Computed values

Formula	Symmetry	Theory	Result
Pt6Zn8Al	R-3	r2SCAN meta-GGA	calculated band gap 0.00 eV
Y5Ru4Pd	P4/mmm	r2SCAN meta-GGA	hyperbolic bandwidth 0.00 eV; mean imaginary part of the interband dielectric function from 800 to 2500 nm 22
Ta13Nb3	Amm2	r2SCAN meta-GGA	Drude plasma frequency 8.05 eV; rms band velocity at the Fermi level 5.94 ×10⁵ m/s; λ × ρ_0 4.72 ×10⁻¹⁶ Ω m²; lowest free-carrier plasma energy 7.99 eV; largest principal plasma frequency 8.15 eV; electrical resistivity times electron mean free path (ρ·λ) for transport along the best axis 4.60 ×10⁻¹⁶ Ω m²
Sn2VF6	C2/c	r²SCAN+U	d_NN(Sn–F) 2.09 Å; d_NN(V–F) 2.09 Å
TiNbF6	I4/mmm	r²SCAN+U	μ_0M 0.26 T
Sm-type Y	-	r2SCAN meta-GGA	volume-normalised absorption cross-section of a small spherical particle in water over 400–700 nm 19 μm²/μm³; volume-normalised absorption cross-section of a small spherical particle in water over 700–1350 nm 5.2 μm²/μm³
Ag2CdSnSe2S2	Fmm2	r²SCAN+rVV10	number of electrons in occupied 4d states per Ag atom 9.8; centroid of the occupied Ag 4d PDOS (E_VBM = 0) -3.31 eV; number of electrons in occupied 4d states per Cd atom 10; centroid of the occupied Cd 4d PDOS (E_VBM = 0) -8.56 eV; number of electrons in occupied 5s states per Sn atom 1.2; centroid of the occupied Sn 5s PDOS (E_VBM = 0) -8.73 eV
Ba2SrCu3F14	C2/c	r2SCAN meta-GGA	second-order elastic constant C11 111 GPa; second-order elastic constant C12 54.2 GPa; second-order elastic constant C13 47.7 GPa; second-order elastic constant C22 101 GPa; second-order elastic constant C23 44.5 GPa; second-order elastic constant C33 103 GPa